First-principles data

wolframite-type ScTaO4 (P2/c)
functional: r²SCAN
net spin moment: 0.0 Bohr magnetons per atom

TlBa₂CuHgO₅ (I4mm)
functional: r²SCAN
net spin moment: 0.0 Bohr magnetons per atom